First-principles data

orthorhombic La$_{2}$GaTe (space group No. 63) by r2SCAN+rVV10 => volume 31.1 Å³ per atom
monoclinic Sr$_{2}$Sc$_{2}$O$_{5}$ (space group No. 12) by HSE06 => calculated band gap 5.26 eV
orthorhombic LaCd$_{3}$As$_{3}$ (space group No. 40) by r²SCAN => density 6.30 g/cm³, energy above competing phases -15 meV/atom, cohesive energy 2.93 eV/atom
(314) tetragonal Sr$_{4}$Hg$_{3}$Sb surface (space group No. 139) by r²SCAN => work function 2.74 eV